Calculated properties

Al4P2AsSb [I-4] by PET-OMat-S (machine-learned potential) -> elastic constant C44 50.71 GPa, highest zone-centre vibration of the computed cell 407.8 cm⁻¹, Poisson's ratio (Hill average) 0.263, Vickers hardness (empirical estimate) 5.833 GPa, longitudinal speed of sound in a polycrystal 6.099 km/s, transverse speed of sound in a polycrystal 3.459 km/s
ordered HfSi0.5Ge0.5O4 [I-4] by SevenNet-l3i5 (machine-learned potential) -> elastic constant C44 72.48 GPa, highest zone-centre vibration of the computed cell 813.5 cm⁻¹, Poisson's ratio (Hill average) 0.324, longitudinal speed of sound in a polycrystal 6.602 km/s, transverse speed of sound in a polycrystal 3.370 km/s, elastic Debye temperature 518.1 K
Ga2AgLiO4 [P3m1], 1 + 1 superlattice by SevenNet-0 (machine-learned potential) -> elastic constant C44 15.51 GPa, Poisson's ratio (Hill average) 0.382, longitudinal speed of sound in a polycrystal 4.825 km/s, transverse speed of sound in a polycrystal 2.107 km/s, elastic Debye temperature 303.5 K
PtPdTi2GeSi [P-4m2], 2 + 2 superlattice by PET-MAD-S 1.6+D3(BJ) (machine-learned potential) -> elastic constant C44 80.68 GPa, Poisson's ratio (Hill average) 0.321, longitudinal speed of sound in a polycrystal 5.460 km/s, transverse speed of sound in a polycrystal 2.802 km/s, elastic Debye temperature 364.9 K
WS2 (tungsten(IV) sulfide) [P63/mmc] by optB88-vdW -> elastic constant C44 14.07 GPa, Poisson's ratio (Hill average) 0.227
AlZrHfAsTe2 [P-4m2], 2 + 2 superlattice by PET-OMat-S (machine-learned potential) -> elastic constant C44 62.66 GPa, Poisson's ratio (Hill average) 0.239, longitudinal speed of sound in a polycrystal 4.416 km/s, transverse speed of sound in a polycrystal 2.587 km/s, elastic Debye temperature 305.4 K
RbYbSSe [R3m] by MACE-MPA-0 (machine-learned potential) -> elastic constant C44 14.83 GPa, highest zone-centre vibration of the computed cell 191.5 cm⁻¹
PtTiSe2Te2 [P3m1], 1 + 1 superlattice by PET-MAD-S 1.6 (machine-learned potential) -> elastic constant C44 11.41 GPa, Poisson's ratio (Hill average) 0.260, longitudinal speed of sound in a polycrystal 2.800 km/s, transverse speed of sound in a polycrystal 1.595 km/s, elastic Debye temperature 180.0 K
ordered Sc0.5Al0.25Ga0.25N [P4/mmm], 1 + 1 superlattice by SevenNet-0 (machine-learned potential) -> elastic constant C44 137.9 GPa
ordered InP0.5As0.5 [P-4m2] by BLYP -> elastic constant C44 34.04 GPa, Poisson's ratio (Hill average) 0.251, Vickers hardness (empirical estimate) 3.973 GPa, longitudinal speed of sound in a polycrystal 4.111 km/s, transverse speed of sound in a polycrystal 2.370 km/s, elastic Debye temperature 252.9 K
AlPS2Se2 [P-4] by PET-MAD-S 1.6+D3(BJ) (machine-learned potential) -> elastic constant C44 11.26 GPa
NaLiTe [P4/nmm] by MACE-MPA-0+D3(BJ) (machine-learned potential) -> elastic constant C44 9.35 GPa, highest zone-centre vibration of the computed cell 366.2 cm⁻¹
NiMnCd2O4 [P3m1], 1 + 1 superlattice by MACE-MPA-0 (machine-learned potential) (remark: not the ground state) -> elastic constant C44 12.94 GPa
ordered PbSnSe0.5S0.5Te [P4/mmm], 1 + 1 superlattice by PET-MAD-S 1.6 (machine-learned potential) -> elastic constant C44 11.43 GPa